Computed values

According to HISS+SOC, trigonal LuLiSTe(11-20) (P3m1) (slab thickness = 10.2 Å) has a computed band-gap energy of 2.9 eV.